DFT results

[PBEsol] orthorhombic GaZnNS (Pmc21): density = 5.039 g/cm³, mean distance to the nearest neighbour = 2.044 Å, lattice constant a = 3.348 Å, lattice constant b = 6.156 Å, lattice constant c = 5.794 Å, mean distance from S to its 4 nearest neighbours = 2.342 Å
[SG4] orthorhombic Pt3RhV2 (Pmm2), (110) surface, film thickness 8.7 Å: work function = 4.97 eV